DFT-r2SCAN run on Zr3O (P63/mcm), (11-20) surface finished: γ_surf = 1.81 J/m²
DFT-r2SCAN run on Ba2Sr2MnFeTaWO12 (P-4), (100) surface finished: γ_surf = 1.11 J/m²